Calculated properties

decomposition of adsorbed CCHOH to adsorbed CHC and adsorbed OH on the Ru(0001) surface was studied in RPBE//rev-vdW-DF2, where its activation barrier relative to the adsorbed reactant equals 0.86 eV. the dissociation step *CH2OH → *CH2 + *OH on the (110) facet of NiAl terminated by both Al and Ni was studied in optB88-vdW//rev-vdW-DF2 (remark: the same calculation in rev-vdW-DF2 missed its lab check), where its activation barrier relative to the adsorbed reactant equals 0.48 eV.